Computed values

At the r2SCAN level, Al-doped Σ9 (114)[1-10] symmetric tilt grain boundary in bcc W (solute swapped for a W atom 2.1 Å from the plane of the boundary, one per 0.85 nm² of boundary area) (remark: this method missed its lab check) shows a segregation energy ΔE_seg from a bulk W substitutional site (negative if bound) of -0.01 eV.

At the HSE06-D3(BJ)//r²SCAN+rVV10 level, the reaction Si-H* + Al(acac)3 → Si-Al(acac)2* + Hacac (ligand exchange on a hydrogen-ended surface) on dimerized silicon (100)-(2×1) with one Si–H bond per dimer atom (simulation box cross-sectional area: 1.18 nm2) (remark: not checked against measurements; includes a rearrangement after desorption) shows a ΔE for desorption of the volatile product of -0.26 eV.

According to RPBE//rev-vdW-DF2, the reaction Ir(hfac)(CO)2(g) + 5/2 O2(g) → Ir(s) + 5/2 CF2O(g) + 2 CO2(g) + 5/2 CO(g) + HF(g) (hfac: hexafluoroacetylacetonate) (remark: this method missed its lab check, putting depositions too far uphill) has a ΔE_el for the reaction of -9.07 eV, a Gibbs free energy of reaction at 200 °C and 1 bar partial pressure of each gas of -12.64 eV, a Gibbs free energy of reaction at 300 °C and 1 bar partial pressure of each gas of -13.34 eV and a Gibbs free energy of reaction at 400 °C and 1 bar partial pressure of each gas of -14.03 eV.

According to r²SCAN ΔSCF on r²SCAN+rVV10 geometries, an O atom (bonded to C, and to Ru of the surface; accepting an H bond from O) of intact adsorbed 2,2,6,6-tetramethyl-3,5-heptanedione (enol) on bare Ru(0001) (coverage 0.63 per nm²) (remark: not checked against measurements) has a core-level O 1s binding-energy shift (relative to O bonded to C in gaseous Hthd, after adding the adsorbate-free surface's work function) of -1.41 eV, an initial-state part of the O 1s shift (relative to O bonded to C in gaseous Hthd, after adding the adsorbate-free surface's work function) of 1.38 eV and a final-state (screening) part of the O 1s shift (relative to O bonded to C in gaseous Hthd, after adding the adsorbate-free surface's work function) of -2.79 eV.

According to r2SCAN, Ta at the coincidence interface of Cu(111) with C-terminated 3C-SiC(-1-1-1) (one solute atom per 0.72 nm², matched at 13:9 surface cells, rotated by 13.9°, SiC strained by -1.4% and -1.4%) (remark: not checked against measurements; an idealized interface, with no sites tried inside the SiC) has a solute binding energy at the most stable site relative to a substitutional site in bulk Cu, negative if bound of -1.64 eV.

According to PBEsol on HSE06 geometries, Rh on Sn's site in rutile SnO2 [P42/mnm] (charge +1, spin 1, about D2h symmetry, nucleus: Sn with 6 O at 2.06 to 2.08 Å, 5.87 Å from the atom with the most spin, mean of 4 alike) (remark: the isotropic part lacks core polarization) has a ¹¹⁹Sn isotropic hyperfine parameter of 2.78 MHz and an axial component b of the tin-119 hyperfine tensor (A∥ = A_iso + 2b) of -0.55 MHz.

According to LAK on r²SCAN geometries, an O atom (of a hydroxyl; neighbours Zn at 2.08 Å (which has 5 O), In at 2.17 Å (6 O), In at 2.32 Å (6 O); H at 0.981 Å; 0.98 Å from the defect) at interstitial H (charge -1; as a hydroxyl; nearest metals In at 2.2 Å, In at 2.5 Å, Zn at 2.5 Å, In at 2.9 Å and Zn at 3.2 Å) in a-InZnO (In:Zn = 2:1) (remark: such values missed their lab check; a learned potential made the glass; it may ionize in a larger cell; metals trap two of the electrons, and in HSE06 such forms are almost never as stable as charge +1) has an electric quadrupole coupling constant C_Q of the O-17 nucleus of -6.26 MHz and a η_Q of 0.45.

At the HSE06 ΔSCF on r²SCAN+rVV10 geometries level, a surface Ga atom (bonded to 3 N, and to Cl of the adsorbate; 1.6 Å below the adsorbate-free surface's top heavy atom) beside reacted SiMe3Cl (split into C3H9FSi (with F from the slab, with no bond to the surface) and Cl (on Ga)) on GaN(10-10), with one F on each top Ga and one H on each top N (coverage 1.01 per nm²) (remark: its lab check passed, but had no case like this; other products may be lower) shows a XPS chemical shift of Ga 2p3/2 from the substrate component of 0.34 eV.

According to r²SCAN+rVV10//rev-vdW-DF2, CHOH adsorbed on Mo(321) precovered with 1.2 C6H6 per nm² (1.67 nm² cell) (remark: the same calculation in rev-vdW-DF2 missed its lab check on clean surfaces) has an E_form (ref. CH4(g), H2O(g), H2(g)) of 1.04 eV.

At the r2SCAN level, Pd on Al's site in MgAl2O4 spinel [Fd-3m] shows a Bader charge on Pd for defect charge state q = +1 of 1.47 e, a Bader charge on Pd for defect charge state q = 0 of 1.21 e, a Bader charge on Pd for defect charge state q = -1 of 0.94 e, a Bader charge on Pd for defect charge state q = -2 of 0.45 e and a Bader charge on Pd for defect charge state q = -3 of -0.24 e.

At the HSE06 level, Os on Zr's site in monoclinic ZrO2 [P21/c] (charge +3, spin 1/2, about C1 symmetry, nucleus: O with 1 Os at 1.94 Å and 3 Zr at 2.28 to 2.49 Å, 1.94 Å from the atom with the most spin) shows a ¹⁷O principal hyperfine coupling constant (smallest in magnitude) of 7.99 MHz, a ¹⁷O principal hyperfine coupling constant (middle by magnitude) of 11.7 MHz, a largest-magnitude principal value of the ¹⁷O hyperfine tensor of -38.4 MHz and an A_iso^core(¹⁷O) of 10.6 MHz.

At the LAK with a full core hole on r²SCAN geometries level, an O atom (neighbours Ga at 1.80 Å (which has 4 O), Zn at 1.92 Å (4 O), Zn at 1.92 Å (4 O)) in low-density amorphous InGaZnO4 (5.24 g/cm³) (quenched sample no. 8, free of defects, convolved with a 1 eV broadening function, energies calibrated on the observed peak of ZnO) (remark: such values missed their lab check; a learned potential made the glass) shows a X-ray absorption onset E_onset at the O K edge (0.25 Mb criterion) of 532.06 eV, a center of mass of the O K-edge XAS spectrum between 528 and 548 eV of 538.77 eV, a photon energy of the 1st of 4 absorption maxima at the oxygen K edge of 533.7 eV, an O K-edge NEXAFS peak energy (2nd peak out of 4) of 535.8 eV, an O K-edge photoabsorption peak location (no. 3 of 4) of 539.2 eV and an O K-edge XAS peak position (4th of 4 peaks) of 542.3 eV.

At the r²SCAN with HSE06 band edges level, Ag(B) in c-BP (remark: a further charge may be stable) shows a highest stable charge state of 1 e and a lowest thermodynamically stable charge state of -1 e.

At the optB86b-vdW level, an AbA–CaC–BcB–CaC–AbA–BcB-stacked 6-layer WS2 (atomic planes listed from the bottom, A/B/C for anions and a/b/c for cations) (remark: not checked against measurements) shows a lattice constant (fixed at the monolayer value) of 3.168 Å, a potential step (top vacuum minus bottom vacuum) of -57.8 mV and a vertical 2D polarization (up is positive) of -0.512 pC/m.

At the (RPA+rSE)@PBEsol//r²SCAN+rVV10 level, the reaction 1/2 H2(g) → H(surface) on H-terminated 4H-SiC(000-1) (one H per top C atom) after adsorption of 12.2 H per nm² (periodic surface cell, 0.98 nm² in area) (remark: r2SCAN+rVV10 missed its lab check on metals; a rebuilt layer, which a real surface needn't reach; on the hexagonally stacked one of this polytype's two terraces) shows a coverage-averaged reaction energy, 0 → this coverage of 0.10 eV.

According to PBEsol ΔSCF on r²SCAN+rVV10 geometries, a Si atom (bonded to 3 H and N, and to Ti of the surface) of intact adsorbed SiH3(NiPr2) on bare C54-TiSi2(001) (coverage 0.64 per nm²) (remark: not checked against measurements; the thin slab distorts; the surface is metastable, as it has a lower form; a bond of the surface opens) has a ΔBE(Si 2p3/2) vs. Si bonded to 3 H and N in SiH3(NiPr2)(g) (adsorbate-free surface work function added) of -2.26 eV.